Computed values

Compound	Symmetry	System	Theory	Result
In2Ga3AlAs6	Cm, no. 8	+1.5% (001) biaxial strain	PBEsol	longest distance from In to its first shell of neighbours 2.638 Å; strain normal to the (001) plane -1.205 %
InOBr	Pmmn, no. 59	+3% uniaxial deformation along [010]	PBE+D3(BJ)	longest distance from In to its first shell of neighbours 2.247 Å; mean transverse strain -0.909 %
ε-Au3In	-	-	PBEsol	longest distance from In to its first shell of neighbours 2.982 Å
In8TeSSe6	Cm, no. 8	+0.8% (100) biaxial strain	r2SCAN+D3(BJ)	longest distance from In to its first shell of neighbours 2.807 Å
In4AsPSb2	Pm	+1% uniaxial strain along [100]	PBE	longest distance from In to its first shell of neighbours 2.878 Å; mean transverse strain -0.338 %
In7P3Sb4	Imm2	-	PBE	longest distance from In to its first shell of neighbours 2.833 Å
Al5InAs3P3	P1	+3.6% uniaxial strain along [100]	PBEsol	longest distance from In to its first shell of neighbours 2.629 Å; mean transverse strain -0.913 %
Cd3In2SiO8	Cm, no. 8	-1% (100) biaxial strain	PBE	longest distance from In to its first shell of neighbours 2.421 Å; strain normal to the (100) plane 0.885 %
In3Ga2N5	Cm	-0.75% uniaxial strain along [010]	PBEsol	longest distance from In to its first shell of neighbours 2.175 Å; mean transverse strain 0.206 %
PdNi6AgIn4	Pmm2, no. 25	-	PBE	longest distance from In to its first shell of neighbours 3.058 Å
Sr2Pd2In	C2/c	+4.5% biaxial strain in the (100) plane	r2SCAN	longest distance from In to its first shell of neighbours 2.808 Å; strain normal to the (100) plane -4.070 %
ScIn4GaN6	C2/m, no. 12	-2.4% (001) biaxial strain	PBEsol	longest distance from In to its first shell of neighbours 2.389 Å; strain normal to the (001) plane 2.404 %
Ag2InGaTe4	Fmm2	+1.2% uniaxial strain along [010]	LDA	longest distance from In to its first shell of neighbours 2.818 Å; mean transverse strain -0.422 %
InGa3AlSb5	Imm2, no. 44	+1.2% (001) biaxial strain	PBE	longest distance from In to its first shell of neighbours 2.841 Å; strain normal to the (001) plane -1.153 %
In2AlPAs2	Cm, no. 8	at 4.5 GPa	LDA	longest distance from In to its first shell of neighbours 2.565 Å; change in volume -5.577 %
In4Al2P3Sb3	Cm	-1.5% biaxial strain in the (001) plane	PBEsol	longest distance from In to its first shell of neighbours 2.799 Å; strain normal to the (001) plane 1.071 %
In3GaTe2Se2	F222, no. 22	+1.5% (010) biaxial strain	PBE	longest distance from In to its first shell of neighbours 3.595 Å; strain normal to the (010) plane -0.985 %
In4AlP5	Imm2, no. 44	-0.8% (100) biaxial strain	PBE	longest distance from In to its first shell of neighbours 2.574 Å; strain normal to the (100) plane 0.532 %
InBAsP	Pmn21	-1.6% biaxial strain in the (001) plane	PBEsol	longest distance from In to its first shell of neighbours 2.607 Å; strain normal to the (001) plane 1.313 %
InAlSb2	Cm, no. 8	-1% (100) biaxial strain	PBE	longest distance from In to its first shell of neighbours 3.715 Å; strain normal to the (100) plane 1.012 %
brownmillerite Ba2In2O5	-	+1% uniaxial deformation along [100]	PBEsol	longest distance from In to its first shell of neighbours 2.323 Å; mean transverse strain -0.386 %
In2GeSiO7	Cm, no. 8	+0.75% (100) biaxial strain	PBE	longest distance from In to its first shell of neighbours 2.294 Å; strain normal to the (100) plane -0.765 %
AgIn	Pm	-0.8% biaxial strain in the (001) plane	r2SCAN	longest distance from In to its first shell of neighbours 4.056 Å; strain normal to the (001) plane 1.099 %
InGaS3	C2/m, no. 12	+0.5% (001) biaxial strain	r2SCAN	longest distance from In to its first shell of neighbours 2.878 Å; strain normal to the (001) plane -0.277 %
Sc4In3YN8	Pm, no. 6	+1.6% (001) biaxial strain	r2SCAN	longest distance from In to its first shell of neighbours 2.401 Å; strain normal to the (001) plane -0.804 %
InB2N3	Cmc21	+0.75% biaxial strain in the (100) plane	PBEsol	longest distance from In to its first shell of neighbours 2.354 Å; strain normal to the (100) plane -0.277 %
Au2Ag3In3	Pmm2	-1.5% uniaxial strain along [100]	PBEsol	longest distance from In to its first shell of neighbours 3.127 Å; mean transverse strain 0.535 %
In2Al4NP5	Cm, no. 8	+0.75% uniaxial deformation along [100]	r2SCAN	longest distance from In to its first shell of neighbours 2.541 Å; mean transverse strain -0.201 %
Al5In3P2As2Sb4	Cm, no. 8	+1.6% (010) biaxial strain	PBEsol	longest distance from In to its first shell of neighbours 2.784 Å; strain normal to the (010) plane -1.022 %
AuAg9In2	Cmmm, no. 65	-0.8% uniaxial deformation along [100]	r2SCAN	longest distance from In to its first shell of neighbours 3.010 Å; mean transverse strain 0.249 %
In6Te7	P21/m, no. 11	at 2 GPa	PBEsol	longest distance from In to its first shell of neighbours 3.822 Å; change in volume -5.524 %
Sr2Cu3InO7	Pmmm, no. 47	at 4 GPa	PBE	longest distance from In to its first shell of neighbours 2.342 Å; change in volume -3.041 %